Computed values

compound, symmetry, case, method, result
monoclinic ZrPt2S2Se4, Cm, -, rVV10, minimum optical phonon frequency ω_min at the Γ point (imaginary modes negative) 41.79 cm⁻¹
tetragonal YTiC, P4/nmm, -, PBEsol, minimum optical phonon frequency ω_min at the Γ point (imaginary modes negative) 123.2 cm⁻¹
tetragonal Mg5SeTe4, I-4m2, at the lattice parameters of Mg5STe4, r²SCAN, "minimum optical phonon frequency ω_min at the Γ point (imaginary modes negative) 40.47 cm⁻¹; average electronic part of the relative permittivity 4.877; n_avg (long-wavelength limit, mean over directions) 2.208; birefringence (ne − no) 0.001"
CdI2-type SiS2, -, -, BEEF-vdW, minimum optical phonon frequency ω_min at the Γ point (imaginary modes negative) 225.9 cm⁻¹